Simulation summary

With PBEsol, we obtain for an atomic F adsorbate on the (100)-oriented surface of cubic Cu (space group Fm-3m, cubic) (surface: vicinal (9 -1 1), unreconstructed, step direction: [011], terrace width: 11.4 Å, coverage: 1 F per 7.6 Å of step, site: terrace center, Cu neighbors: 4 (terrace)) a Δz above the unrelaxed top layer of the terrace of 1.20 Å and a minimum F-Cu distance of 2.18 Å.